DFT results

| Compound | Symmetry | Case | Method | Remark | Result |
|---|---|---|---|---|---|
| a-InGaZnO (In:Ga:Zn = 3:2:1) | - | O atom (bonded to 4 In; 3.11 Å from the defect) at an O vacancy holding one H (charge -1; as H on metal; the missing O was bonded to 2 In and 1 Ga; nearest metals Ga at 1.9 Å, In at 2.3 Å, In at 2.3 Å, In at 3.3 Å and In at 3.5 Å) | HSE06 on r²SCAN geometries | such values missed their lab check; a learned potential made the glass; it may ionize in a larger cell; metals trap two of the electrons, and in HSE06 such forms are almost never as stable as charge +1 | ¹⁷O quadrupole coupling C_Q (eQV_zz/h) 2.45 MHz |
| bare (10-10) face of AlN | - | N atom (in C9H17N2Zr; bonded to 2 C and Zr, and to Al of the surface; one of 2 alike) of reacted ZrCp(NMe2)3 (split into C9H17N2Zr (on Al and N) and C2H6N (on Al)), coverage = 0.59/nm2 | r²SCAN ΔSCF on r²SCAN+rVV10 geometries | not checked against measurements; other products may be lower | N 1s core-level shift (CLS) vs. gas-phase CpZr(NMe2)3 N bonded to 2 C and Zr, mean of 3 alike atoms 0.89 eV; initial-state part of the N 1s shift (relative to N bonded to 2 C and Zr in gaseous ZrCp(NMe2)3, a mean over 3 such atoms) 1.83 eV; final-state (screening) part of the N 1s shift (relative to N bonded to 2 C and Zr in gaseous ZrCp(NMe2)3, a mean over 3 such atoms) -0.94 eV |
| monoclinic HfO2 | P21/c | N on O's site next to interstitial Cu, charge -1, spin 1/2, on the O site with 4 Hf at a mean 2.20 Å, about C1 symmetry | r²SCAN on HSE06 geometries | this charge is never the stable one | N↑ − N↓ summed over all Cu atoms 0.27 electrons; N↑ − N↓ summed over all Hf atoms 0.38 electrons; N↑ − N↓ summed over all N atoms 0.01 electrons; N↑ − N↓ summed over all O atoms 0.35 electrons |
| the gas-phase oxidative addition Co(CH2CHCH2)(CO)2 + CH3CH2I → Co(CH2CHCH2)(C2H5)I(CO)2 | - | - | ωB97M-V//ωB97X-D3(BJ) | this method missed its lab check on transition metals' reaction enthalpies; the path may end in a higher isomer of the product | ΔrH(298 K) -48.2 kJ mol⁻¹; Gibbs free energy change for the reaction at 100 °C and 1 bar 24.2 kJ mol⁻¹; Gibbs free energy change for the reaction at 200 °C and 1 bar 43.6 kJ mol⁻¹; Gibbs free energy change for the reaction at 300 °C and 1 bar 62.9 kJ mol⁻¹; Gibbs free energy change for the reaction at 400 °C and 1 bar 81.9 kJ mol⁻¹ |
| tetragonal (P42/nmc) HfO2 with Mg on 3.12% of the cation sites, compensating vacancies on 1.56% of the O sites and uncompensated vacancies on 3.12% of the O sites | - | stress-free, one quasi-random Hf31MgO61 cell | r²SCAN | not checked against measurements; the tetragonal cell is distorted, and is tetragonal only on average; the cell is held, and may deform if free; the atoms moved further after the cell was relaxed, which leaves some stress | tr(ε∞)/3 4.95 |
| interstitial oxygen near the HfSiO4/Si(001) heterointerface | - | 0.8 Å into the Si from interface 2, the lower (001) face of Si against HfSiO4, bonded to 2 Si at charge 0, bonded to 1 Hf + 1 Si at charge -2 | HSE | one site in one model; one charge is only metastable; its depth differs with its charge; this method missed its lab check; includes rebonding | ΔQ (0/-1) 13.1 amu^½ Å |
| fluorinated wurtzite ZnO(10-10) with 11.9 F per nm² | - | surface Zn atom (bonded to 3 O and 2 F; 1.4 Å below the adsorbate-free surface's top heavy atom) beside intact adsorbed EtSH, coverage = 0.75/nm2 | r²SCAN ΔSCF on r²SCAN+rVV10 geometries | its lab check passed, but had no case like this; the surface is metastable, as it has a lower form; its calibration, in a metal, may not carry over; a bond of the surface opens | binding energy Eb of the zinc 2p3/2 level with respect to the vacuum level of the surface without adsorbates (calibrated to one measured line) 1028.03 eV |
| gas-phase dissociative ionization e⁻ + Hf(OMe)4(NMe3) → Hf(OMe)3(NMe3)⁺ + OCH3 + 2 e⁻ | - | - | B2GP-PLYP-D3(BJ)//ωB97X-D3(BJ) | not checked against measurements | Eth (thermochemical, 0 K) 8.98 eV |
| RhCl3 adsorbed on Al/Rh-terminated RhAl(110) precovered with 5.9 Cl per nm² | - | 1.01 nm² cell | r²SCAN+rVV10//rev-vdW-DF2 | the same calculation in rev-vdW-DF2 missed its lab check on clean surfaces; an adsorbed state may be short-lived | adsorption energy ΔE_ads (exothermic negative) -3.26 eV |
| CuAu-I ordered InGaAs2 | - | zinc–silicon defect pair (Zn_Ga–Si_In), ordered alloy, lowest-energy configuration for each charge state | r²SCAN | not checked against measurements | P_min (q = 0), lowest principal value of the elastic dipole tensor Pij (P > 0 for expansion) -7.6 eV; intermediate eigenvalue of the elastic dipole tensor in charge state 0 (positive for lattice expansion) -6.1 eV; maximum eigenvalue of the elastic dipole tensor Pij for q = 0 (positive = expansive) -5.7 eV |
| interstitial oxygen in amorphous indium gallium zinc oxide (In:Ga:Zn = 10:1:1) | - | at the position where it settles into a peroxide moiety at charge 0, one O bridging In atoms at 2.17 and 2.21 Å, the other bridging In atoms at 2.16 and 2.24 Å | HISS | a learned potential made the glass; not checked against measurements, and a related check on crystals missed; a single hole may be bound too weakly; one site in one model; includes a lasting rearrangement of the glass | effective two-electron correlation energy (U_eff) -1.21 eV |
| polar orthorhombic (Pca21) Hf0.75Zr0.25O2 with La on 12.5% of the cation sites and compensating vacancies on 3.12% of the O sites | - | stress-free, one quasi-random Hf21Zr7La4O62 cell, uniform polarization reversal with the polar and spacer layers swapping roles | r²SCAN+rVV10 | not checked against measurements; the band's highest image may be no saddle | energy barrier to polarisation reversal, ΔEb 97.7 meV per formula unit |
| B on Si's site with added H near the interface of pseudomorphic Si0.75Ge0.25 on Si(001) | - | 0.7 Å on the silicon side of interface no. 1 | TASK | one site in one model; a metastable level in HSE06; the passivant doesn't stay bonded at the defect; the same calculation in HSE06 missed its lab check | Et − Ev (-1/-2), Si0.75Ge0.25 0.34 eV |
| amorphous Ga-Zn oxide (Ga:Zn = 2:1) | - | O atom (bonded to 2 Ga and 1 Zn; 2.62 Å from the defect) at interstitial H (charge -1; as a hydroxyl; nearest metals Ga at 2.4 Å, Zn at 2.7 Å, Ga at 2.8 Å, Ga at 3.0 Å and Ga at 3.0 Å) | r²SCAN | not checked against measurements; a learned potential made the glass; metals trap two of the electrons; without the cell's charged background, about 0.2 eV higher per unit of positive charge; with the core hole its sign may differ | initial-state O 1s core-level shift (CLS) from the mean O binding energy in the defect-free film -0.14 eV; defect-induced initial-state shift in the O 1s binding energy of the same atom -0.26 eV |
| near-interfacial V_O defect with one H atom added, a-SiO2 on a-InGaZnO4 | - | distance from interface 2 into the amorphous SiO2: 5.6 Å | HSE | one site in one model; shallow levels aren't counted; the passivant doesn't stay bonded at the defect | stable defect charge at EF − EV = 0, with EV that of a-InGaZnO4 3 e; stable charge state with the Fermi level at the conduction band minimum of a-InGaZnO4 1 e |
| clean (111) facet of bixbyite-structured Y2O3 | - | C atom (in CH3O; bonded to 3 H and O) of reacted MeOH (split into CH3O (on Y) and H (on O)), coverage = 0.52/nm2 | HSE06 ΔSCF on r²SCAN+rVV10 geometries | its lab check passed, but had no case like this; other products may be lower | binding energy Eb of the carbon 1s level with respect to the vacuum level of the surface without adsorbates (calibrated to one measured line) 291.32 eV |